| Crystal | System | Theory | Remark | ⁷¹Ga quadrupole coupling C_Q (eQV_zz/h) [MHz] |
|---|---|---|---|---|
| amorphous ternary oxide containing gallium and zinc in a mole ratio of 2 to 1 | Ga atom (bonded to 4 O; 3.50 Å from the defect) at interstitial H (charge -1; as a hydroxyl; nearest metals Ga at 2.5 Å, Zn at 2.5 Å, Zn at 2.5 Å, Ga at 3.0 Å and Ga at 3.0 Å) | HSE06 on r²SCAN geometries | such values missed their lab check; a learned potential made the glass; metals trap two of the electrons; includes a lasting rearrangement of the glass | -12.9 |